silicon in P43212; optB88-vdW; calculated band gap 1.2 eV; vs measured: Si (phase not stated): band gap = 1.12 eV (298 K, indirect, bulk)
Rh14CuAl in P4/mmm, neutral Al on the Rh site (site 3 of 5), vs. pure elements, 32 atoms/cell; r2SCAN; formation energy -1.7 eV
Ta2MoMnRu2 in I4mm; r2SCAN; density 13.25 g/cm³; mean distance to the nearest neighbour 2.650 Å; lattice constant a 4.251 Å; lattice constant c 19.83 Å; mean distance from Ta to its 14 nearest neighbours 2.860 Å; mean distance from Mo to its 14 nearest neighbours 2.892 Å
ordered In2.5Al0.5N2As in P3m1, neutral As vacancy defect (next to 4 In), vs. pure elements, 36 atoms/cell; r²SCAN+D4; formation energy -0.9 eV